{"compound": "NaSbTeS", "space_group": "R3m", "method": "r2SCAN+rVV10 shifted to the HSE06 gap", "static index of refraction (electronic only)": 3.48, "ε_∞": 12.1, "index of refraction n for 589 nm light": 4.85, "optical anisotropy Δn in the long-wavelength limit": 0.462, "refractive-index anisotropy at 589 nm": 1.169, "absorption threshold for vertical transitions at α = 1 μm⁻¹ [eV]": 1.96}
{"compound": "Mn3Fe", "space_group": "Immm", "method": "r²SCAN", "bulk modulus B [GPa]": 91}
{"compound": "ordered Na0.625Li0.375Cl", "space_group": "R-3m", "method": "r²SCAN", "formation energy from the elements [eV atom⁻¹]": -2.1}
{"compound": "NaZnZr2F11", "space_group": "C2/m", "method": "r²SCAN", "electron mass parallel to the c-axis [m_e]": 1.9}
{"compound": "Ba2YPd3Sb4", "space_group": "P-4m2", "method": "r2SCAN+rVV10", "volume-normalised absorption cross-section of a small spherical particle in water over 400–700 nm [μm²/μm³]": 14, "volume-normalised absorption cross-section of a small spherical particle in water over 700–1350 nm [μm²/μm³]": 10}
{"compound": "LiTiSi2O6 pyroxene", "method": "r2SCAN+U", "Curie temperature T_C [K]": 2.4, "mean-field estimate of the ordering temperature [K]": 4.5, "Curie-Weiss temperature θ_CW [K]": 4.5, "bandwidth of the spin-wave dispersion [meV]": 4.5, "stiffness constant D in the magnon dispersion E = Dq² [meV Å²]": 5.4, "micromagnetic exchange stiffness [pJ/m]": 0.02}
{"compound": "Y3Pt4Ge2", "space_group": "C2/m", "method": "r²SCAN", "average partial charge on yttrium by Bader partitioning [e]": 1.82, "average partial charge on platinum by Bader partitioning [e]": -1.37, "average partial charge on germanium by Bader partitioning [e]": 0.01}
{"compound": "Ag3FeO4", "space_group": "I-42m", "method": "HSE06", "calculated band gap E_g [eV]": 0.0}